Formula; Space group; Theory; Enthalpy of formation [eV per atom]
PtYLiGe2; I-4m2, No. 119; r2SCAN meta-GGA; -0.89
GaTlI4; P21/c, No. 14; r2SCAN+rVV10; -0.65
Pd2MgLa2; P4/mbm, No. 127; r2SCAN meta-GGA; -0.74
BiIn2La8; C2/m, No. 12; r2SCAN meta-GGA; -0.45
NpSm3Pr2N6; C2/m, No. 12; r2SCAN meta-GGA; -1.66
C12H10N2PtS2; C2/c, No. 15; r2SCAN+rVV10; 0.00
C16H12N4O4Zn; C2/c, No. 15; r2SCAN+rVV10; -0.23
AgCmTe2; P-421m, No. 113; r2SCAN+rVV10; -0.99
SnGaY2Ge; Pmmn, No. 59; r2SCAN meta-GGA; -0.74
C6H2CaO4S; Pbcm, No. 57; r2SCAN+rVV10; -0.94
RhMn4Nb; F-43m, No. 216; r2SCAN meta-GGA; -0.04
PuAuBi2O8; P-1, No. 2; r2SCAN+U; -1.48
Bi2AuRh2; P4/mbm, No. 127; r2SCAN meta-GGA; 0.00
Pd6CuIn5; Immm; r2SCAN meta-GGA; -0.51
ZnRbI3; Cmc21, No. 36; r2SCAN+rVV10; -1.09
AgRb5PoO2; P4/mmm, No. 123; r2SCAN+rVV10; -1.08
Ca4Sr3Ba4; C2/m, No. 12; r2SCAN meta-GGA; 0.02
NiGa2S4; C2; r2SCAN meta-GGA; -0.69
ScAl5; Cmmm; r2SCAN meta-GGA; -0.26
Na2SrZnSb2; Pmc21; r2SCAN+rVV10; -0.72
UCs3I2Cl6; C2/m, No. 12; r2SCAN+U; -1.92
MgAgCsBr4; P21/m, No. 11; r2SCAN+rVV10; -1.42
AlVTi2C; P4/mmm, No. 123; r2SCAN meta-GGA; -0.59
RbCaInCl6; P-31c; r2SCAN+rVV10; -2.11
PtPdSrGe2; P4/nmm, No. 129; r2SCAN meta-GGA; -0.81
Na6AgF12; R-3; r2SCAN meta-GGA; -2.12
Cs2KPuO5; Immm; r2SCAN+U; -2.20
Tl3Br2Cl; Immm; r2SCAN+rVV10; -1.00
PdIr2Ni; R-3m, No. 166; r2SCAN meta-GGA; 0.07
Nb4InSnC2; P-6m2; r2SCAN meta-GGA; -0.50
CuPdBa6; P-31c, No. 163; r2SCAN meta-GGA; -0.16
Sn3ZnAu4Ba2; P-4m2, No. 115; r2SCAN meta-GGA; -0.62